PBEsol on rescaled r2SCAN geometries predicts that an added hydrogen atom in amorphous Ta36Si14N50 (in one cell, at the most stable site, with nearby atoms Ta 1.83, Ta 1.90, N 2.24 Å away, without zero-point energy) (remark: not checked against measurements; a learned potential made the glass) has a solution energy E_sol at the lowest-energy site (per atom, referenced to H2 gas) of -0.51 eV.
RPBE on rescaled r2SCAN geometries predicts that an added hydrogen atom in amorphous Ir45Ta55 (energetically most favourable site in one cell, with tantalum neighbours 1.90, 1.94, 1.97 and 2.29 Å away, ZPVE omitted) (remark: the same calculation in r2SCAN missed its lab check on diffusion barriers; a learned potential made the glass) has a solution energy E_sol at the lowest-energy site (per atom, referenced to H2 gas) of -0.19 eV.